[LAK] Y2Sc2O (P4/mmm), at 4 GPa: density of states within about 0.2 eV of the Fermi level = 0.927 states/eV per atom
[rVV10] Bi2Te3-type In2Te3, +0.75% uniaxial strain parallel to [11-20]: density of states within about 0.2 eV of the Fermi level = 0.313 states/eV per atom, energy relative to the unstrained cell = 0.276 meV/atom, uniaxial stress, positive in tension = 0.352 GPa
[WC+SOC] Pt5Au (P4/mmm): density of states within about 0.2 eV of the Fermi level = 1.312 states/eV per atom
[rSCAN] Ti3AuIn2 (P4/mmm), (001) in-plane biaxial strain of +3%: density of states within about 0.2 eV of the Fermi level = 0.889 states/eV per atom
[r2SCAN] Sc3S2 (R-3m), (10-10) in-plane biaxial strain of -4.5% (remark: doubtful: the average over energy may be far from the value at the Fermi level itself, and can even change the other way): density of states within about 0.2 eV of the Fermi level = 0.832 states/eV per atom
[r2SCAN] Nb2WMo4 (Fmm2), +2.4% uniaxial strain parallel to [010]: density of states within about 0.2 eV of the Fermi level = 0.531 states/eV per atom, energy relative to the unstrained cell = 6.435 meV/atom, uniaxial stress, positive in tension = 5.263 GPa
[BEEF-vdW] CuAlOTe (P4/nmm): density of states within about 0.2 eV of the Fermi level = 0.453 states/eV per atom
[WC] AuPd2CuSn2 (P3m1), -0.5% uniaxial strain along [1-100]: density of states within about 0.2 eV of the Fermi level = 0.336 states/eV per atom
[v2-sregTM] C40 TaSi2 (P6422), +1.5% biaxial strain in the (0001) plane, other dimensions held: density of states within about 0.2 eV of the Fermi level = 0.340 states/eV per atom
[r2SCAN] La2Ni4CoSi3 (P-4m2), strained +1.8% in shear between [100] and [001]: density of states within about 0.2 eV of the Fermi level = 0.729 states/eV per atom, spin polarisation near the Fermi level = -15.44 %, largest spin moment on one atom = 1.941 μB, energy relative to the unstrained cell = 1.173 meV/atom, shear stress = 1.299 GPa
[r2SCAN] hexagonal ZrO (P-62m): density of states within about 0.2 eV of the Fermi level = 0.029 states/eV per atom, shear modulus (Hill average) = 126.7 GPa, Young's modulus (Hill average) = 316.6 GPa, elastic constant C11 = 360.4 GPa, elastic constant C12 = 110.2 GPa, elastic constant C13 = 145.2 GPa
[WC] FeCoPtNi5 (Pmm2): density of states within about 0.2 eV of the Fermi level = 1.091 states/eV per atom, spin polarisation near the Fermi level = -64.57 %, largest spin moment on one atom = 2.743 μB
[EV93] Ni3AuAl2 (P6/mmm), in the unit cell of Ni3AuIn2 (remark: doubtful): density of states within about 0.2 eV of the Fermi level = 0.832 states/eV per atom, largest spin moment on one atom = 0.088 μB
[N12] Hf3S4SeTe (P3m1), (0001) in-plane biaxial strain of -0.8%: density of states within about 0.2 eV of the Fermi level = 0.224 states/eV per atom
[PBEsol] Ru3AlCo3 (R3m), under uniaxial strain of -3.6% in the [0001] direction, other dimensions fixed (remark: not the ground state): density of states within about 0.2 eV of the Fermi level = 1.187 states/eV per atom, spin polarisation near the Fermi level = -15.80 %, largest spin moment on one atom = 1.473 μB, energy relative to the unstrained cell = 26.43 meV/atom, uniaxial stress, positive in tension = -20.00 GPa
[LAK] ZrTiSn2Se2 (P4mm), at 4 GPa: density of states within about 0.2 eV of the Fermi level = 0.339 states/eV per atom
[WC] Rb2NaZnF6 (I4/mmm), in the unit cell of K2NaZnF6 (remark: doubtful: the average over energy may be far from the value at the Fermi level itself, and can even change the other way): density of states within about 0.2 eV of the Fermi level = 0.905 states/eV per atom
[r2SCAN] Hf2FeIn (P4/mmm): density of states within about 0.2 eV of the Fermi level = 0.785 states/eV per atom, shear modulus (Hill average) = 40.32 GPa, Young's modulus (Hill average) = 109.3 GPa, elastic constant C11 = 245.4 GPa, elastic constant C12 = 64.44 GPa, elastic constant C13 = 87.60 GPa
[PBEsol] MnFe3Pd3Ni (Pmm2), +2.4% biaxial strain in the (001) plane, other dimensions held (remark: doubtful: the average over energy may be far from the value at the Fermi level itself, and can even change the other way): density of states within about 0.2 eV of the Fermi level = 0.712 states/eV per atom
[LDA] NbIr2Al3 (P4/mmm), on the lattice of NbNi2Al3: density of states within about 0.2 eV of the Fermi level = 0.218 states/eV per atom
[MS-PBEl] Ti6CoPt (I4/mmm), -1% biaxial strain in the (001) plane (remark: doubtful: the average over energy may be far from the value at the Fermi level itself, and can even change the other way): density of states within about 0.2 eV of the Fermi level = 1.170 states/eV per atom
[r2SCAN-L] YSe2 (P4/nmm): density of states within about 0.2 eV of the Fermi level = 0.149 states/eV per atom
[HSE06] HfFeAl5 (P4/mmm), (110) in-plane biaxial strain of -2.4% (remark: doubtful: the average over energy may be far from the value at the Fermi level itself, and can even change the other way): density of states within about 0.2 eV of the Fermi level = 0.273 states/eV per atom
[LDA] MoIr3 (P63/mmc): density of states within about 0.2 eV of the Fermi level = 0.603 states/eV per atom